Computed values

DFT-r2SCAN run on YMn2B2 (I4/mmm) finished: incompressibility = 123 GPa
DFT-r2SCAN run on K2VMnH6 (Fm-3m) finished: incompressibility = 48 GPa
r²SCAN+rVV10 run on LiInSe2 (lithium indium selenide) (Pmc2_1) finished: incompressibility = 36 GPa
DFT-r2SCAN run on samarium molybdenum manganese germanide (Sm2MoMn3Ge4) (P-4m2) finished: incompressibility = 96 GPa
DFT-r2SCAN run on Li-Co-Ga compound LiCo2Ga (I4/mmm) finished: incompressibility = 122 GPa
DFT-r2SCAN run on magnesium chromium oxide (Mg2CrO4) (Pbcm) finished: incompressibility = 145 GPa
DFT-r2SCAN run on Heusler Co2TiSn (Fm-3m) finished: incompressibility = 172 GPa
DFT-r2SCAN run on TaMn (I41/amd) finished: incompressibility = 147 GPa
r²SCAN+U run on Li11FeCr2Ti4O18 (C2/m) finished: incompressibility = 123 GPa
r²SCAN+rVV10 run on Cs12TiPb5Sn3S4 (P1) finished: incompressibility = 13 GPa
r²SCAN+U run on wurtzite cobalt(II) oxide (P6_3mc) finished: incompressibility = 144 GPa [measured: CoO (Fm-3m): bulk modulus = 185 GPa (polycrystal, 298 K)]
r²SCAN+rVV10 run on wurtzite AlP (P63mc) finished: incompressibility = 92 GPa [measured: AlP (F-43m): bulk modulus = 95 GPa]